Simulation summary

MgInGaTe4 (I-4) | PET-OMat-S (machine-learned potential) | lowest optical phonon frequency at Γ (imaginary shown as negative) 51.51 cm-1
orthorhombic HfTaNbC2 (hafnium tantalum niobium carbide) (No. 44) | HSE06 | theoretical bandgap energy 0.00 eV
Sn2TeSe6 (P-31m) | SCAN | reciprocal of the direction-averaged inverse hole effective mass 1.074 m₀
hexagonal CsY2TlS4 (cesium yttrium thallium sulfide) (No. 187) | B3PW91 | theoretical Eg^dir 3.971 eV
triclinic Sc2MgSeSTe2 (No. 1) | RS-DDH | theoretical bandgap energy 2.52 eV
chalcopyrite silver thiogallate (No. 122), -4.5% (001) biaxial strain | HSE06 | theoretical bandgap energy 2.26 eV; vs experiment: unstrained AgGaS2 (I-42d): band gap = 2.73 eV (direct)
trigonal NaKPH (No. 156) | r2SCAN | effective mass of electrons 0.31 m₀
tetragonal ordered Mn2RuAl1.5Ga1.5 (No. 139) | optB88-vdW (remark: doubtful: it includes the strain energy of another functional's geometry) | formation energy -0.21 eV per atom